Simulation summary

At the HSE06 hybrid DFT level, Li2WO3(TeO3) (P3, No. 143) shows a theoretical smallest direct gap of 3.98 eV.

At the HSE06 hybrid DFT level, HeAs2Se3 (Pmn2_1, No. 31) shows a theoretical smallest direct gap of 2.67 eV.

According to HSE06 hybrid DFT, Ba2NF (P-3m1, No. 164) has a theoretical smallest direct gap of 2.56 eV.

At the HSE06 hybrid DFT level, RhReAs2Te2 (P2_12_12, No. 18) shows a theoretical smallest direct gap of 1.19 eV and a theoretical SOC-corrected band gap of 0.76 eV.

According to HSE06 hybrid DFT, RhAsSe (P213) has a theoretical smallest direct gap of 1.97 eV.

According to HSE06 hybrid DFT, Te2Cl (ditellurium chloride) (Cmcm, No. 63) has a theoretical smallest direct gap of 0.55 eV.

At the HSE06 hybrid DFT level, CsBrF6 (caesium hexafluorobromate) (R-3, No. 148) shows a theoretical smallest direct gap of 5.26 eV.

At the HSE06 hybrid DFT level, ordered Hg0.5Cd0.5Se2C2N2 (I-4, No. 82) shows a theoretical smallest direct gap of 3.48 eV.

According to HSE06 hybrid DFT, NaPb2SbS4 (Cm) has a theoretical smallest direct gap of 1.61 eV.

According to HSE06 hybrid DFT, LiH2PO4 (lithium phosphate monobasic) (Cc, No. 9) has a theoretical smallest direct gap of 7.53 eV.

According to HSE06 hybrid DFT, TlCaYSe3 (Imm2, No. 44) has a theoretical smallest direct gap of 1.89 eV.

At the HSE06 hybrid DFT level, Rb2(N3)Br (R-3m) shows a theoretical smallest direct gap of 5.12 eV.

At the HSE06 hybrid DFT level, SrPbTi2O6 (I4mm) shows a theoretical smallest direct gap of 3.60 eV.

According to r2SCAN meta-GGA, RbY(SeO3)2 (Pnma) has a theoretical smallest direct gap of 4.81 eV.

According to HSE06 hybrid DFT, Cu2SiTe3 (Cc) has a theoretical smallest direct gap of 0.95 eV.

According to HSE06 hybrid DFT, CaMgZr2N4 (R-3m) has a theoretical smallest direct gap of 2.58 eV.